Compound; Space group; System; Functional; Result; experimental value
CuAu-ordered copper indium diselenide; -; Zn substituting for In (Zn(In)), sublattice concentration 1/8; DFT-r2SCAN; "lattice constant a 4.093 Å; lattice constant c 5.765 Å; mean distance from the doped site to its 4 nearest neighbours 2.468 Å; change in volume per atom -1.783 %"; -
tungsten ditelluride (WTe2); -; sheet; DFT-PBE; "lattice constant a 3.568 Å; height between the outermost atoms 3.638 Å"; -
alpha-silicon nitride; P31c; S substituting for N (S(N)) (site 4 of 4), sublattice concentration 1/16; DFT-PBE; "lattice constant a 7.891 Å; lattice constant c 5.704 Å; mean distance from the doped site to its 3 nearest neighbours 2.181 Å; change in volume per atom 2.893 %"; -
C; -; B substituting for C in a sheet, under +3.2% of biaxial strain in its plane, 1 in 32; DFT-PBEsol; "lattice constant a 2.541 Å; height between the outermost atoms 0.000 Å; mean distance from the doped site to its 3 nearest neighbours 1.539 Å; change in area per atom 0.000 %"; -
Ga2AsBr; R3m; under -0.5% of biaxial strain in the (0001) plane (on the ordered crystal's own axes); rev-vdW-DF2; "lattice constant a 4.024 Å; lattice constant c 24.02 Å"; -
Sn3S2Se3Te; -; As substituting for Se (site 2 of 3) in a sheet, 1 in 9; DFT-PBE; "lattice constant a 3.815 Å; height between the outermost atoms 3.594 Å; mean distance from the doped site to its 3 nearest neighbours 2.700 Å; change in area per atom -0.814 %"; -
Hf4ZrSe9Te; P3m1; -; PBE+D3(BJ); "lattice constant a 3.730 Å; lattice constant c 30.67 Å"; -
TiCo3; -; (111) film, thickness: approx. 8 Å; DFT-PBEsol; "lattice constant a 5.015 Å; mean distance to the nearest neighbour 2.455 Å; height between the outermost atoms 6.164 Å"; -
Ga6P5As; P3m1; Se substituting for P (site 1 of 5), 1 in 15; DFT-PBEsol; "lattice constant a 3.894 Å; lattice constant c 18.99 Å; mean distance from the doped site to its 4 nearest neighbours 2.531 Å; change in volume per atom 1.456 %"; -
ordered Hf0.5Zr0.5O2; P-4m2; -; DFT-PBEsol; "lattice constant a 3.575 Å; lattice constant c 5.161 Å"; -
Ga5NP3As; Imm2; -; DFT-r2SCAN; "lattice constant a 3.766 Å; lattice constant b 3.766 Å; lattice constant c 26.27 Å; density 4.728 g/cm³; mean distance to the nearest neighbour 2.271 Å; shortest distance between two atoms 2.104 Å"; -
GaB2As3; P3m1; -; DFT-PBEsol; "lattice constant a 3.572 Å; lattice constant c 8.964 Å"; -
NiFeSb; R3m; Ag substituting for Ni (Ag(Ni)), sublattice concentration 1/8; DFT-r2SCAN; "lattice constant a 4.112 Å; lattice constant c 10.44 Å; mean distance from the doped site to its 8 nearest neighbours 2.684 Å; change in volume per atom 3.110 %"; -
FePtNi6; Fm-3m; -; DFT-PBEsol; lattice constant a 7.104 Å; -
Ge4SSe3; Pm; -; rVV10; "lattice constant a 4.508 Å; lattice constant b 3.888 Å; lattice constant c 11.13 Å; density 4.761 g/cm³; mean distance to the nearest neighbour 2.569 Å; β of the conventional cell 90.35 °"; -
SrAl4; I4/mmm; -; DFT-PBE; "lattice constant a 4.461 Å; lattice constant c 11.27 Å; density 2.897 g/cm³; mean distance to the nearest neighbour 2.807 Å; shortest distance between two atoms 2.619 Å"; a = 4.46 Å (BaAl4 type (D1_3), X-ray diffraction), density 2.948 g/cm³ (X-ray density)